DFT results

Pb2Rh (space group I4/mcm, no. 140); PET-OMAD-S (machine-learned potential); E_f -0.1 eV per atom
CaRh3GaGe (space group P-6m2); PET-MAD-S 1.6 (machine-learned potential); E_f -0.7 eV per atom
RbCsS (space group F-43m, no. 216); MS2; E_f -1.1 eV per atom
K4AuICl2 (space group P2/m); MACE-MPA-0 (machine-learned potential); E_f -1.5 eV per atom
ErBa2SbO6 (space group Fm-3m, no. 225); PBEsol; E_f -2.7 eV per atom
Y5Ge2O12 (space group C2/m, no. 12); SOGGA; E_f -3.0 eV per atom
GaCdMg2Ba (space group I4mm, no. 107); r2SCAN+D3(BJ)-ATM; E_f -0.3 eV per atom
Zn3Pt2Sr (space group P6/mmm, no. 191); MS-PBEl; E_f -0.6 eV per atom
Zn3Hg3Mg2S8 (space group P3m1, no. 156); LDA (remark: doubtful: it includes the strain energy of another functional's geometry); E_f -0.8 eV per atom
SrAuZn3 (space group I4mm); PBEsol; E_f -0.4 eV per atom
GaInAsP (space group R3m, no. 160); PET-OMat-S (machine-learned potential); E_f -0.1 eV per atom
InGaPBi (space group Cc); PBEsol+D3(BJ) (remark: doubtful: it includes the strain energy of another functional's geometry); E_f 0.0 eV per atom
Y2CS (space group R3m, no. 160); r²SCAN; E_f -1.5 eV per atom
Au2SrGeS2Se2 (space group C2, no. 5); LDA (remark: doubtful: it includes the strain energy of another functional's geometry); E_f -0.7 eV per atom
Sc4As3S (space group Cmmm, no. 65); MACE-MPA-0 (machine-learned potential); E_f -1.5 eV per atom
Sr3Si5 (space group P-62m, no. 189); HSE06; E_f -0.4 eV per atom
Mo3S4Se2 (space group P3m1); LDA (remark: doubtful: it includes the strain energy of another functional's geometry); E_f -0.7 eV per atom
AgSbSe (space group C2/m, no. 12); r²SCAN; E_f -0.1 eV per atom
Hf3C2 (space group R3m, no. 160); HSE06 (remark: doubtful: it includes the strain energy of another functional's geometry); E_f -0.8 eV per atom
Cs2InCl5 (space group I4mm); r2SCAN+D4; E_f -1.9 eV per atom
SbAsO4 (space group I41/a, no. 88); PBEsol; E_f -1.3 eV per atom
MgSr5S6 (space group C2/m, no. 12); PET-MAD-S 1.6 (machine-learned potential); E_f -2.3 eV per atom
Al3GaP3Sb (space group P3m1, no. 156); MS2 (remark: doubtful: it includes the strain energy of another functional's geometry); E_f -0.5 eV per atom
Be2K2PAs (space group P-6m2, no. 187); PBEsol; E_f -0.4 eV per atom
BaSb (space group P-6m2, no. 187); SCAN (remark: doubtful: it includes the strain energy of another functional's geometry); E_f -1.1 eV per atom
Rb2YSbTe4 (space group P2/m); rSCAN (remark: doubtful: it includes the strain energy of another functional's geometry); E_f -1.1 eV per atom
ZnScRbBr3Cl3 (space group P1, no. 1); r2SCAN+rVV10; E_f -2.0 eV per atom
AlZnY2C (space group P4/mmm, no. 123); r²SCAN; E_f -0.4 eV per atom
KB2NbO6 (space group R-3, no. 148); r2SCAN+D3(BJ) (remark: doubtful: it includes the strain energy of another functional's geometry); E_f -2.7 eV per atom
Au2Ta (space group I4/mmm, no. 139); PET-OMAD-S (machine-learned potential); E_f -0.1 eV per atom
Cs2RbNa3As2 (space group R-3m); HSE06; E_f -0.3 eV per atom
TeAsCl (space group P3m1, no. 156); r²SCAN (remark: doubtful: it includes the strain energy of another functional's geometry); E_f -0.4 eV per atom